At the HSE level, a thin film exposing the (10$\bar{1}$0) face of BaSr$_2$Au$_6$ (about 7 Å thick ({11-20} on the underlying hexagonal axes), with Pt for the outermost Au) shows a density of states within about 0.2 eV of the Fermi level of 0.244 states/eV per atom.
According to rev-vdW-DF2, Sc2Hf3N4 (P-3m1) has a density of states within about 0.2 eV of the Fermi level of 0.330 states/eV per atom.
According to HISS, Pt$_3$Bi$_4$Te$_2$ (10$\bar{1}$0) (P31m) (6.1 Å film) has a density of states within about 0.2 eV of the Fermi level of 0.400 states/eV per atom.
According to r²SCAN, Ti$_8$Si (100) (I4/mmm) (17.2 Å film) has a density of states within about 0.2 eV of the Fermi level of 1.135 states/eV per atom.